Computed values

According to OFR2, Mo1 Se8 Ti1 Zr2 (C2/m) has a computed band gap of 0.00 eV.
According to r2SCAN+D4, Br1 Cl4 Na5(110) surface (C2/m) (film 7.6 angstroms in thickness) has a computed band gap of 5.02 eV.
According to DFT-LDA, N4 Sc3 Zr2(10-11) surface (R-3m) (film 8.3 angstroms in thickness) has a computed band gap of 0.00 eV.
At the HSE12 level, CuInSn (P42/mmc) shows a computed band gap of 0.00 eV.
According to DFT-LDA, La2 Sn2 Sr1(100) surface (P4/mbm) (film 9.0 angstroms in thickness) has a computed band gap of 0.00 eV.
At the DFT (PBEsol) level, Cr1 Nb1 Si1(10-10) surface (P-62m) (film 17.1 angstroms in thickness) shows a computed band gap of 0.00 eV.
At the HSE06 hybrid DFT level, Cd2 S3 Te1 Zn2(11-20) surface (R3m) (film 10.1 angstroms in thickness) shows a computed band gap of 2.13 eV.
According to DFT (PBEsol), Nb2 Te3(110) surface (P21/m) (film 9.5 angstroms in thickness) has a computed band gap of 0.00 eV.